Computed values

Q: What does HSE06 give for a (100)-oriented slab of CaMgPd (about 14 Å thick, with In for the outermost Mg)?
A: The work function is 3.87 eV.

Task: estimate the SevenNet-l3i5 (machine-learned potential) result for ordered Cd0.5Hg0.5S0.75Se0.25 (Pm, No. 6).
Answer: bulk modulus 50 GPa